* F on a threefold site in ZrO2 (Δμ(O) = −1.6 eV): HSE06 hybrid DFT optical trap energy of the first electron 0.000 eV, Eb 0.000 eV
* threefold vacancy beside Y in HfO2 at Δμ(O) = −3.9 eV: HSE06 hybrid DFT optical trap energy of the first electron 3.12 eV, U_eff 0.800 eV, Eb 0.747 eV
* Y2O3 with 4-fold coordinated fluorine next to titanium and magnesium for Δμ(O) = −4 eV: r2SCAN (Freysoldt) optical trap energy of the first electron 2.47 eV